Simulation summary

According to r2SCAN+rVV10, the (010) facet of orthorhombic Nb5Ni (Cmmm, #65) (film thickness 13.2 Å) has a density of states N(E) averaged over approximately EF ± 0.2 eV of 1.152 states/eV per atom.
At the DFT-r2SCAN level, the (11-20) facet of rhombohedral Cr2ZnC (R-3m, #166) (film thickness 8.4 Å) shows a density of states N(E) averaged over approximately EF ± 0.2 eV of 0.552 states/eV per atom, a spin polarization around the Fermi energy of -1.16 % and a highest spin moment of any atom of 3.246 Bohr magnetons.
According to DFT-HSE06, the (001) facet of orthorhombic NbRuP (Pnma, #62) (film thickness 10.7 Å) has a density of states N(E) averaged over approximately EF ± 0.2 eV of 0.351 states/eV per atom.
According to DFT-r2SCAN, an isolated sheet of tetragonal CoTe (P4/nmm, #129) (4-layer slab) has a density of states N(E) averaged over approximately EF ± 0.2 eV of 0.890 states/eV per atom.